| Compound | Symmetry | System | Functional | Remark | WF [eV] |
|---|---|---|---|---|---|
| In2SbSe | P4/mmm | (110) surface plane, film thickness 5.9 Å | BEEF-vdW | doubtful | 4.89 |
| AlCu4Ag2 | R3m | (11-20) surface plane, film thickness 6.8 Å | rVV10 | - | 4.49 |